Calculated properties

[PBEsol] polar orthorhombic (Pca21) ZrO2 with Sc on 3.12% of the cation sites and H on 1.56% of the anion sites, stress-free, one quasi-random Zr31ScO63H cell, uniform polarization reversal through the tetragonal structure (remark: the same calculation in r2SCAN+rVV10 missed its lab check; real films switch at far lower fields): theoretical intrinsic coercivity from the steepest slope of the polarization-reversal path, forward = 10.5 MV/cm, intrinsic Ec from the steepest slope of the path (backward) = 10.0 MV/cm
[LDA] N-substituted o-Hf0.5Zr0.5O2 (Pca2₁, polar) with N on 3.12% of anion sites and compensating vacancies on 1.56% of O sites, (001) layer under equibiaxial strain of 0%, one Hf16Zr16O61N2 special quasi-random cell, domain-wall-free switching through Pbcm with oxygen displaced across the cation layers (remark: the same calculation in r2SCAN+rVV10 missed its lab check; real films switch at far lower fields): theoretical intrinsic coercivity from the steepest slope of the polarization-reversal path, forward = 19.4 MV/cm, intrinsic Ec from the steepest slope of the path (backward) = 19.3 MV/cm
[r2SCAN+rVV10] polar orthorhombic (Pca21) HfO2 with Er on 6.25% of the cation sites and compensating vacancies on 1.56% of the O sites, biaxially strained (+2%) (111) film, single Hf30Er2O63 SQS, coherent polarization reversal by exchange of the polar and nonpolar spacer layers (remark: this method missed its lab check; another path to the same state is lower; real films switch at far lower fields): theoretical intrinsic coercivity from the steepest slope of the polarization-reversal path, forward = 15.7 MV/cm, intrinsic Ec from the steepest slope of the path (backward) = 13.7 MV/cm
[r2SCAN+rVV10] lanthanum-substituted HfO2 in the polar oIII phase (Pca2_1, 12.5 cat.% dopant aggregated on neighboring cation sites, compensated by V_O on 3.12% of the O sublattice), zero stress, Hf28La4O62 supercell, homogeneous switching via Pbcm with O atoms crossing the cation planes (remark: this method missed its lab check; the polar phase is strongly distorted; real films switch at far lower fields): theoretical intrinsic coercivity from the steepest slope of the polarization-reversal path, forward = 22.7 MV/cm, intrinsic Ec from the steepest slope of the path (backward) = 22.7 MV/cm
[LDA] HfO2:(Mg,Ta) in the polar Pca2₁ phase, on 6.25% and 12.5% of cation sites respectively, zero stress, single Hf26Ta4Mg2O64 SQS, homogeneous polarization switching via Pbcm, O ions crossing the cation planes (remark: the same calculation in r2SCAN+rVV10 missed its lab check; real films switch at far lower fields): theoretical intrinsic coercivity from the steepest slope of the polarization-reversal path, forward = 17.9 MV/cm, intrinsic Ec from the steepest slope of the path (backward) = 18.8 MV/cm
[r2SCAN+rVV10] Hf0.5Zr0.5O2 in the polar orthorhombic Pca2_1 phase, (011) layer under equibiaxial strain of -3%, one Hf16Zr16O64 special quasi-random cell, domain-wall-free switching through Pbcm with oxygen displaced across the cation layers (remark: this method missed its lab check; real films switch at far lower fields): theoretical intrinsic coercivity from the steepest slope of the polarization-reversal path, forward = 16.9 MV/cm, intrinsic Ec from the steepest slope of the path (backward) = 17.6 MV/cm
[r2SCAN+rVV10] wurtzite-structure GaN containing 16.7 at.% calcium and 16.7 at.% zirconium relative to total cations, uniform switching path through layered-hexagonal, (0001) film, ε_biax = 0%, one quasirandom Ga32Ca8Zr8N48 cell (remark: this method missed its lab check; real films switch at far lower fields): theoretical intrinsic coercivity from the steepest slope of the polarization-reversal path, forward = 27.0 MV/cm, intrinsic Ec from the steepest slope of the path (backward) = 27.6 MV/cm
[LDA] Sn-alloyed polar Pca2₁ ZrO2 with Sn on 6.25% of cation sites, (111) layer under equibiaxial strain of 0%, one Zr30Sn2O64 special quasi-random cell, domain-wall-free switching through Pbcm with oxygen displaced across the cation layers (remark: the same calculation in r2SCAN+rVV10 missed its lab check; real films switch at far lower fields): theoretical intrinsic coercivity from the steepest slope of the polarization-reversal path, forward = 14.5 MV/cm, intrinsic Ec from the steepest slope of the path (backward) = 14.8 MV/cm
[r2SCAN+rVV10] polar orthorhombic (Pca21) ZrO2 with La on 6.25% of the cation sites and compensating vacancies on 1.56% of the O sites, (001) film with εxx = εyy = +1% in the film plane, one Zr30La2O63 SQS supercell, all polar units switched together via the tetragonal phase (remark: this method missed its lab check; the tetragonal structure is distorted; real films switch at far lower fields): theoretical intrinsic coercivity from the steepest slope of the polarization-reversal path, forward = 11.4 MV/cm, intrinsic Ec from the steepest slope of the path (backward) = 6.2 MV/cm
[r²SCAN] ZrO2:(Sc,Mo) in the polar Pca2₁ phase, on 6.25% and 3.12% of cation sites respectively, zero stress, single Zr29Sc2MoO64 SQS, homogeneous polarization switching via Pbcm, O ions crossing the cation planes (remark: the same calculation in r2SCAN+rVV10 missed its lab check; real films switch at far lower fields): theoretical intrinsic coercivity from the steepest slope of the polarization-reversal path, forward = 14.6 MV/cm, intrinsic Ec from the steepest slope of the path (backward) = 14.6 MV/cm
[r²SCAN] polar orthorhombic (Pca21) Hf0.5Zr0.5O2 with Sr on 6.25% of the cation sites and W on 6.25% of the cation sites, stress-free, one quasi-random Hf14Zr14Sr2W2O64 cell, uniform polarization reversal with oxygen crossing the cation planes, through Pbcm (remark: the same calculation in r2SCAN+rVV10 missed its lab check; real films switch at far lower fields): theoretical intrinsic coercivity from the steepest slope of the polarization-reversal path, forward = 17.1 MV/cm, intrinsic Ec from the steepest slope of the path (backward) = 16.0 MV/cm
[r²SCAN] polar orthorhombic (Pca21) Hf0.5Zr0.5O2 with Ba on 3.12% of the cation sites and compensating vacancies on 1.56% of the O sites, (001) film at -1% biaxial strain, one quasi-random Zr16Hf15BaO63 cell, uniform polarization reversal through the tetragonal structure (remark: the same calculation in r2SCAN+rVV10 missed its lab check; real films switch at far lower fields): theoretical intrinsic coercivity from the steepest slope of the polarization-reversal path, forward = 12.8 MV/cm, intrinsic Ec from the steepest slope of the path (backward) = 4.7 MV/cm
[PBEsol] ferroelectric orthorhombic (Pca2_1) Hf0.5Zr0.5O2 with 3.12% uncompensated oxygen vacancies (per O site), (111) film with εxx = εyy = +2% in the film plane, one Hf16Zr16O62 SQS supercell, all polar units switched together via the tetragonal phase (remark: the same calculation in r2SCAN+rVV10 missed its lab check; the tetragonal structure is distorted; real films switch at far lower fields): theoretical intrinsic coercivity from the steepest slope of the polarization-reversal path, forward = 12.7 MV/cm, intrinsic Ec from the steepest slope of the path (backward) = 14.0 MV/cm
[PBEsol] wurtzite-structure AlN containing 16.7 at.% gallium and 16.7 at.% yttrium relative to total cations, zero external stress, single Al32Ga8Y8N48 SQS cell, concerted ferroelectric switching via layered hexagonal geometry (remark: the same calculation in r2SCAN+rVV10 missed its lab check; real films switch at far lower fields): theoretical intrinsic coercivity from the steepest slope of the polarization-reversal path, forward = 25.2 MV/cm, intrinsic Ec from the steepest slope of the path (backward) = 25.2 MV/cm
[LDA] Hf0.5Zr0.5O2:Se in the polar Pca21 orthorhombic phase, 3.12% anion-site substitution, stress-free, single Hf16Zr16O62Se2 special quasirandom structure, collective polarization reversal through the nonpolar tetragonal intermediate (remark: the same calculation in r2SCAN+rVV10 missed its lab check; the tetragonal structure is distorted; real films switch at far lower fields): theoretical intrinsic coercivity from the steepest slope of the polarization-reversal path, forward = 16.2 MV/cm, intrinsic Ec from the steepest slope of the path (backward) = 15.6 MV/cm
[LDA] polar orthorhombic (Pca21) HfO2 with Sr on 6.25% of the cation sites and compensating vacancies on 3.12% of the O sites, (001) film with εxx = εyy = 0% in the film plane, one Hf30Sr2O62 SQS supercell, all polar units switched together via the tetragonal phase (remark: the same calculation in r2SCAN+rVV10 missed its lab check; the tetragonal structure is distorted; real films switch at far lower fields): theoretical intrinsic coercivity from the steepest slope of the polarization-reversal path, forward = 13.0 MV/cm, intrinsic Ec from the steepest slope of the path (backward) = 6.7 MV/cm